Computed values

According to HSE06, the (1 1 0) facet of clausthalite (PbSe) (slab thickness = 13.2 Å) has a conduction band minimum below the vacuum level of 3.6 eV. As measured, PbSe (Fm-3m) has an electron affinity of 4.2 eV.
According to PBE, neutral antisite Al on the Cu sublattice (Al_Cu) in Al₂CuCo (space group P4/mmm) (32-site supercell) (remark: doubtful) has a net spin magnetization integrated over the cell of 3.542 μ_B.
According to r2SCAN, an isolated sheet of Si₃H (Br-terminated in place of the outermost H) has a theoretical VBM–CBM gap of 1.1 eV.
According to PBE+D3(BJ), neutral antisite S on the Sb sublattice (S_Sb) in Bi₂Sb₂STe₅ (space group P1̄) (30-site supercell) has a mean radial displacement of the defect's first coordination shell (positive outward) of 0.129 Å and a maximum atomic displacement in the host lattice of 0.478 Å.
According to HSE06@PBE, AgSrSeF(1 0 0) surface (space group P4/nmm) (slab thickness = 6.3 Å) has a theoretical VBM–CBM gap of 1.4 eV.
At the r²SCAN+D3(BJ)-ATM level, chalcopyrite AlCuSe₂(1 1 0) surface (slab thickness = 6.0 Å) shows an E_surf of 0.6 J/m2.
At the r²SCAN+D3(BJ)-ATM level, a neutral Mg vacancy (9-fold site) in YAgMg (space group P31m) (27-atom cell) shows an electronic DOS in a window of about ±0.4 eV centered on the Fermi energy of 0.841 states/eV per atom.
According to PET-OMat-S (machine-learned potential), Ti substituting for Cr in Cr3Si (space group Pm-3n) (1 in 24) has a substitution energy of -0.2 eV.
According to LDA, AlGa₂In₂As₅ (space group Cm) has a lattice parameter along the a axis of 13.54 Å, a lattice constant b of 4.086 Å, a lattice parameter c of 10.03 Å, a calculated density of 5.295 g/cc, an average nearest-neighbor distance ⟨d_NN⟩ of 2.470 Å and an angle between the a and c axes of the conventional cell of 119.4 degrees.
According to HSE06, an isolated sheet of MoWTe₄ (space group Cm) (2-layer) has a theoretical VBM–CBM gap of 1.4 eV.
At the PBE level, a neutral vacant S site (Va_S) (next to 5 Bi and 1 Sb) in a sheet of Bi₃SbS₃Te₃ (20-site supercell) (remark: doubtful) shows an ionization energy of 4.8 eV.
According to SevenNet-0 (machine-learned potential), Ti₄Pb₂CaBaO₁₂ (space group Amm2) has a transverse wave speed c_T in a polycrystalline solid of 2.618 km s⁻¹ and a Θ_D (elastic) of 359.0 K.
At the PET-OMat-S (machine-learned potential) level, a neutral vacant C site (Va_C) in Ti₄CN₃ (space group R3̄m) (pure-element reservoirs, 32-atom supercell) shows a formation energy of 1.0 eV.
At the PBEsol level, B2 AgSc(1 1 0) surface (slab thickness = 7.3 Å) shows a work function of 3.6 eV.
According to PET-OMat-S (machine-learned potential), a neutral vacant In site (Va_In) in AlIn₃Mg₂O₈ (space group R3̄m) (pure-element reservoirs, 28-atom supercell) has a formation energy of 7.6 eV.
At the PBEsol level, HgMgSeTe(112̄0) surface (space group R3m) (slab thickness = 8.9 Å) shows a conduction band minimum below the vacuum level of 4.2 eV.
At the PBEsol level, CuO(1 0 1) surface (space group P4₂/mmc) (slab thickness = 5.1 Å) shows a work function of 5.8 eV. Experimentally, CuO (C2/c) has a work function of 5.34 eV (photoelectric threshold of semiconductor, surface possibly not fully clean).
According to PBEsol, a Sb atom occupying a Ge lattice site (Sb_Ge) in a sheet of GeTiO₃ (Sb doping level: 16.7%) has a net spin magnetization integrated over the cell of 1 μ_B and a largest on-site spin moment of 0.115 μ_B.
At the SevenNet-0 (machine-learned potential) level, a neutral Mo vacancy in a sheet of MoS2 (36-atom cell, S-rich) shows a formation energy of 2.4 eV.
According to PBEsol, a S atom occupying a Cl lattice site (S_Cl) in HCdOCl (space group P6₃mc) (substituted fraction x = 1/8) (remark: doubtful: it includes the strain energy of another functional's geometry) has a substitution energy of 2.7 eV.
At the LDA level, TiZrSi₂(0 1 0) surface (space group Pmc2₁) (slab thickness = 15.3 Å) shows an average nearest-neighbor distance ⟨d_NN⟩ of 2.495 Å, a slab thickness d between the centres of the outermost atoms of 14.28 Å and a shortest interatomic distance d_min of 2.358 Å.
At the PBEsol level, MoHfN₂(112̄0) surface (space group P6̄m2) (slab thickness = 7.2 Å) shows an average nearest-neighbor distance ⟨d_NN⟩ of 2.058 Å, a slab thickness d between the centres of the outermost atoms of 6.093 Å and a shortest interatomic distance d_min of 1.994 Å.
At the PBE level, the (11-20) surface of Cd4As2S (space group P3m1) (6.7 Å film) shows a conduction band minimum below the vacuum level of 3.9 eV.
According to r2SCAN, the (10-10) surface of PdNi (space group R-3m) (6.1 Å film) has a work function of 4.8 eV.
According to r2SCAN, SnSi (space group P1) (remark: doubtful: it includes the strain energy of another functional's geometry) has a formation energy from the elements of 0.3 eV per atom.
According to r²SCAN+rVV10, SnTiSSe₃ (space group Pm) has an electronic DOS in a window of about ±0.2 eV centered on the Fermi energy of 0.231 states/eV per atom.
At the vdW-DF-C09 level, Pt substituting for Ni in hcp Ni (space group P63/mmc) (6.25% Pt) shows an electronic DOS in a window of about ±0.4 eV centered on the Fermi energy of 1.655 states/eV per atom, an electron spin polarization in an energy window around E_F of -64.63 %, a net spin magnetization integrated over the cell of 9.557 μ_B and a largest on-site spin moment of 0.646 μ_B.
At the r2SCAN level, Sn₃TiMg₂O₁₀ (space group Cm) shows a theoretical VBM–CBM gap of 3.4 eV.
At the PBE level, SnZrTe (space group P4/nmm) (remark: doubtful) shows an electronic DOS in a window of about ±0.2 eV centered on the Fermi energy of 0.217 states/eV per atom.
According to r2SCAN, Pb₃Se₂Te(0 1 0) surface (space group C2/m) (slab thickness = 20.2 Å) (remark: doubtful: it includes the strain energy of another functional's geometry) has an E_surf of 0.4 J/m2.
According to r²SCAN+D3(BJ), a (0001) film of GeO2 (about 10 Å thick) has an ionization energy of 8.7 eV.
At the PBEsol level, ZnCd₄S₂Se₃(1 0 0) surface (space group Imm2) (slab thickness = 4.2 Å) shows an E_surf of 0.3 J/m2.